We ran MS2 on the (110) face of antifluorite Na2Se (Fm-3m) (d_slab = 9.7 Å) and found that its ionisation energy is 4.73 eV. When the (100) face of ordered Sn0.5Ge0.5O2 (P-421m) (d_slab = 6.9 Å) is calculated with PBEsol, the ionisation energy is 8.03 eV. When a two-dimensional structure of ordered Hf0.5Zr0.5S2 (P2/m) (2L) is calculated with HSE06, the ionisation energy is 6.90 eV. When the (010) face of AsIn3Sb2 (Imm2) (d_slab = 6.9 Å) is calculated with r2SCAN, the ionisation energy is 4.97 eV. We ran r2SCAN+D3(BJ) on the (010) face of Al2AsGaP2 (Imm2) (d_slab = 9.8 Å) and found that its ionisation energy is 5.64 eV. We ran PBE+D3 on a (110) film of GaAs (about 10 Å thick) and found that its ionisation energy is 4.96 eV. When the (100) face of BCsNa2O3 (Pmmn) (d_slab = 14.7 Å) is calculated with PBE+D3(BJ), the ionisation energy is 4.09 eV. When the (11-20) surface of SiGe (P3m1) (8.0 Å film, hydrogen-capped) is calculated with LDA, the ionisation energy is 4.66 eV. We ran LDA on a two-dimensional structure of HSi3 (H → Cl in the outermost H layer) and found that its ionisation energy is 5.63 eV. We ran PBEsol+SOC on a two-dimensional structure of AlBrGaP and found that its ionisation energy is 5.37 eV. When the (001) face of rock-salt OSr (Fm-3m) (d_slab = 13.0 Å) is calculated with PBE, the ionisation energy is 3.58 eV. We ran PBEsol on a two-dimensional structure of Al2GaIn3Se6 (remark: doubtful) and found that its ionisation energy is 6.02 eV. We ran HSE06 on the (100) face of Ruddlesden–Popper CdCl4Cs2 (d_slab = 5.4 Å) and found that its ionisation energy is 6.98 eV. When a thin film exposing the (001) face of MgO (thickness of about 8 Å, with substitution of the outermost Mg by Zn) is calculated with r2SCAN+rVV10, the ionisation energy is 5.03 eV. When the (0001) face of A-type O3Y2 (d_slab = 11.8 Å) is calculated with HSE06@PBE, the ionisation energy is 7.56 eV. When the (110) face of β-cristobalite O2Si (I-42d) (d_slab = 7.1 Å) is calculated with r2SCAN+D4, the ionisation energy is 8.33 eV. As measured, O2Si (amorphous) has an ionisation energy of 9.4 eV.